DFT results

Crystal & Symmetry & System & Functional & Remark & Result \\
\hline
wurtzite GaN & P63mc & interstitial O, net spin 1 μB at charge -1 and 0 μB at charge -2, in a metastable form at charge -1 & DD-r2SCAN & one charge is never the lowest (negative U); the carrier changes its orbital on the way; such barriers missed their lab check, and real ones can be far lower & classical activation energy for electron capture at charge -1, from the CC diagram 0.04 eV; Marcus activation energy for electron capture by the defect in charge state -1 0.12 eV; activation barrier for capture of a hole at charge -2, Marcus model 0.30 eV \\
monoclinic ZrO2 & No. 14 & Re_{Zr} center, total magnetic moment 2 μB for q = +1 and 3 μB for q = 0 & r²SCAN & a lower electronic state was found; from an extrapolated curve; such barriers missed their lab check, and real ones can be far lower & classical activation energy for electron capture at charge +1, from the CC diagram 0.02 eV \\
beta-Ga2O3 & No. 12 & V_{O}-V_{O} complex, O sites with 3 Ga ligands, mean bond length 1.91 Å, and 4 Ga ligands, mean bond length 2.01 Å, net spin moment 1 μB when the charge is +3 and 0 μB when it is +2, metastable geometry at charge +2 & HISS & one charge is never the lowest (negative U); the pair isn't bound at some charges; such barriers missed their lab check, and real ones can be far lower & classical activation energy for electron capture at charge +3, from the CC diagram 0.75 eV; Marcus activation energy for electron capture by the defect in charge state +3 0.33 eV \\
m-HfO2 & - & Na_{Hf} center, total magnetic moment 0 μB for q = -1 and 1 μB for q = -2 & HISS & one charge is never the lowest (negative U); the carrier changes its orbital on the way; one vibration describes it poorly; the host also self-traps holes; such barriers missed their lab check, and real ones can be far lower & hole capture barrier E_b (classical, CCD, initial charge state q = -2) 0.95 eV \\
β-Si3N4 & - & N_{Si} center, total magnetic moment 1 μB for q = -2 and 0 μB for q = -3 & DD-r2SCAN & such barriers missed their lab check, and real ones can be far lower & classical activation energy for electron capture at charge -2, from the CC diagram 0.25 eV; Marcus activation energy for electron capture by the defect in charge state -2 0.03 eV; activation barrier for capture of a hole at charge -3, Marcus model 0.82 eV \\
ZnGaInO4 & No. 10 & V_{O} center, ordered-cation cell, O site, neighbours 3 In + 1 Zn, d_avg = 2.12 Å, M = 1 μB (q = +1), M = 0 μB (q = 0), metastable at q = 0 & r²SCAN & one charge is never the lowest (negative U); one vibration describes it poorly; from an extrapolated curve; such barriers missed their lab check, and real ones can be far lower & hole capture barrier E_b (classical, CCD, initial charge state q = 0) 0.05 eV \\
bixbyite In2O3 & - & V_{O} center, total magnetic moment 0 μB for q = +2 and 1 μB for q = +1 & HISS & from an extrapolated curve; such barriers missed their lab check, and real ones can be far lower & classical activation energy for electron capture at charge +2, from the CC diagram 0.05 eV; Marcus activation energy for electron capture by the defect in charge state +2 0.06 eV \\
corundum (Al2O3) & - & Co_{i} center, total magnetic moment 0 μB for q = -1 and 1 μB for q = -2 & r²SCAN & a lower electronic state was found; one vibration describes it poorly; one charge would lose its carrier to a band; from an extrapolated curve; such barriers missed their lab check, and real ones can be far lower & classical activation energy for electron capture at charge -1, from the CC diagram 1.07 eV; Marcus activation energy for electron capture by the defect in charge state -1 0.74 eV; activation barrier for capture of a hole at charge -2, Marcus model 1.75 eV \\